r2SCAN meta-GGA predicts that HfPd₃Zn₂ (space group P-3m1, trigonal) has a density of 11.3 g/cm³. r2SCAN meta-GGA gives Ge₃PdV₁₂ (space group Pmmm, orthorhombic) a density of 7.25 g/cm³. r2SCAN+rVV10 gives Ag4TiSe4 (space group I-42m) a density of 6.04 g/cm³. r2SCAN+U predicts that Ba₃MnO₉Sb₂ (space group C2/c, monoclinic) has a density of 6.40 g/cm³.